Calculated properties

Q: What does hybrid DFT (HSE06) give for oxygen vacancy (V_O) close to the interface between amorphous ZrO2 and amorphous Al2O3 (5.2 Å into the amorphous Al2O3 from interface 2, at a site bonded to 3 Al) (remark: one site in one model; a metastable level; this method missed its lab check)?
A: The trap energy ET − EV for the +1/0 transition, with respect to the a-ZrO2 valence band is 3.51 eV, the depth of the (+1/0) defect level below the conduction band edge of amorphous ZrO2 is 1.56 eV, the trap energy ET − EV for the +1/0 transition, with respect to the a-Al2O3 valence band is 3.29 eV and the depth of the (+1/0) defect level below the conduction band edge of amorphous Al2O3 is 2.15 eV.